DFT results

Q: What does PBEsol on HSE06 geometries give for a Si monovacancy (VSi) in 3C-silicon carbide (space group F-43m) (+1 charge state in 3C, total spin 1/2, near-C_2v symmetry) (remark: a lower, rearranged state exists; the state is in doubt; may be spin-contaminated)?
A: The summed spin population Σρ(C) is 0.93 electrons and the summed spin population Σρ(Si) is 0.07 electrons.